Q: What does r2SCAN+rVV10 give for the barium calcium iodide Ba2CaI6 in #71?
A: The formation enthalpy is -1.92 eV per atom.

Experiment gives ZrCl2 (phase not stated) a formation enthalpy of -120 kcal/mol, or -1.73 eV/atom (single crystal, 298.15 K).
Q: What does HSE06+D3 give for the zirconium chloride ZrCl2 in #194?
A: The formation enthalpy is -1.94 eV per atom.